Simulation summary

Compound  Symmetry  Case  Theory  Nearest-neighbour Ti–Te distance, charge state +3 [Å]  Nearest-neighbour Ti–Te distance, charge state +2 [Å]  Nearest-neighbour Ti–Cd distance, charge state +1 [Å]  Nearest-neighbour Ti–Cd distance, charge state 0 [Å]
ordered Mg₀.₇₅Cd₀.₂₅Te  #215  titanium interstitial defect (Tiᵢ), ordered phase of the alloy  r2SCAN+rVV10  2.72  3.06  2.94  2.69